DFT results

| Crystal | Symmetry | Case | Theory | Remark | Result |
|---|---|---|---|---|---|
| WMo2 | No. 123 | - | vdW-DF-C09 | - | calculated bandgap energy 0.0 eV |
| Ti3Ru3IrRh2Al3 | No. 44 | - | PET-OMat-S (machine-learned potential) | - | arithmetic mean of the Voigt and Reuss shear moduli 112.6 GPa; polycrystalline Young's modulus (Hill) 285.6 GPa; ω_max(Γ) of the simulation cell 347.2 cm^-1; excess enthalpy over a mechanical mixture of F-43m TiRuRhAl and F-43m TiRuIrAl 0.283 meV atom⁻¹; Voigt-Reuss-Hill Poisson ratio ν_VRH 0.269; vL (polycrystal) 6.264 km/s |
| BaAg2SiSeS3 | No. 8 | - | DFT (PBEsol) | - | enthalpy of formation -0.9 eV atom⁻¹ |
| Cd3Sn3Se5Te | No. 156 | - | optB88-vdW | - | calculated bandgap energy 0.6 eV |
| Be3CdTe4 | No. 215 | keeping the Be3ZnTe4 lattice | HSE06 hybrid DFT | - | avg. NN distance rNN 2.469 Å; average nearest-neighbor distance at the 4-coordinate Cd site 2.688 Å |
| CsLaSeTe | No. 160 | - | PET-OMat-S (machine-learned potential) | without LO-TO splitting | maximum zone-center phonon frequency (no LO-TO splitting) 145 cm^-1 |
| Sc2RuPt | No. 123 | - | HSE06 hybrid DFT | - | V/N 17 Å³/atom |
| AuCu | P-6m2 | - | DFT-LDA | - | near-Fermi-level density of states (DOS, window half-width ≈ 0.2 eV) 0.316 states/eV per atom; Fermi-surface average of vF 10.78 10⁵ m/s |
| VCo3Al2 | No. 123 | uniaxial [001] strain of -1.2% | DFT (PBEsol) | without LO-TO splitting | maximum zone-center phonon frequency (no LO-TO splitting) 379 cm^-1 |
| Sc2LuAlO6 | No. 148 | - | r2SCAN meta-GGA | - | V/N 11 Å³/atom |
| KInCl2 | No. 166 | - | mTASK | doubtful | me* 0.84 mₑ |
| Pb5GeTe6 | C2/m | - | HSE06 hybrid DFT | doubtful | me* 0.14 mₑ |